Compound	Symmetry	System	Theory	Result
KSr2AtO6	R-3	-	r2SCAN meta-GGA	electron density-of-states effective mass 0.81 mₑ; effective conduction band density of states (300 K) 1.8e+19 cm⁻³; energy separation between the two lowest conduction bands 3.69 eV; effective mass of a hole (m*_h) 3.7 mₑ; hole density-of-states effective mass 7.2 mₑ; effective DOS N_v (T = 300 K) 4.8e+20 cm⁻³
bismuth scandium selenide BiSc5Se4	Immm	-	r2SCAN meta-GGA	formation enthalpy -1.58 eV per atom
titanium niobium antimonide Ti3NbSb	P-1	-	r2SCAN meta-GGA	per-atom electron population of the occupied Sb(5p) states 3.8; Sb 5p-band center vs. E_F (occupied states) -4.01 eV
scandium iridium phosphide Sc3Ir4P4	Immm	-	r2SCAN meta-GGA	unscreened Drude plasma energy 3.35 eV; minimum unscreened plasma energy over polarizations 2.06 eV; lowest plasmon energy 21.63 eV; absorptance averaged over the solar spectrum in the opaque limit 52 %; visible light transmittance of a 10 nm film 28 %; hyperbolic bandwidth 0.00 eV
francium yttrium copper sulfide FrYCuS3	Cmcm	-	r2SCAN+rVV10	Y-4d N(E_F) per eV per Y atom 0.043; Cu-3d N(E_F) per eV per Cu atom 0.73; S-3p N(E_F) per eV per S atom 0.44
Ti3CrAl2 intermetallic	Cmmm	-	r2SCAN meta-GGA	real part of the dielectric constant at a wavelength of 633 nm 6.7; imaginary permittivity ε″ at 633 nm 32
ordered PdTe0.5Se1.5	C2/m	-	r2SCAN+rVV10	spectral reflectance R(λ) at 450 nm 70 %; spectral reflectance R(λ) at 550 nm 73 %; spectral reflectance R(λ) at 633 nm 70 %; spectral reflectance R(λ) at 650 nm 69 %
sodium gold antimonide Na5AuSb2	R-3m	-	r2SCAN with spin–orbit coupling	VB spin splitting 0.00 meV; spin-splitting coefficient α_VB 0.00 eV Å; conduction band spin-splitting energy 0.00 meV; linear spin-splitting coefficient of the conduction band 0.00 eV Å
Ti8Mo2Mn intermetallic	C2/m	-	r2SCAN meta-GGA	formation enthalpy -0.04 eV per atom
potassium lanthanum uranium selenide K3La2USe6	C2/m	-	HSE06 hybrid DFT	calculated bandgap energy 1.40 eV
2H-TaSe2	P63/mmc	-	r2SCAN+rVV10	electron effective mass m* 1.30 mₑ
C16H18N4S2	P21/c	-	r2SCAN+rVV10	mean atomic volume 9.8 Å3/atom
RbAuSiH6	P1	-	r2SCAN meta-GGA	formation enthalpy -0.10 eV per atom
LaAg3Ga2 intermetallic	C2/m	-	r2SCAN meta-GGA	mean atomic volume 20.7 Å3/atom
iridium tin antimonide Ir2SnSb	Pmc2_1	-	r2SCAN meta-GGA	mean Bader charge on iridium atoms -0.81 e; mean Bader charge on tin atoms 0.92 e; mean Bader charge on antimony atoms 0.70 e
Ti13Sn3 intermetallic	Amm2	119Sn Mössbauer spectrum	r2SCAN meta-GGA	⟨δ⟩ relative to CaSnO3 or SnO2 1.50 mm/s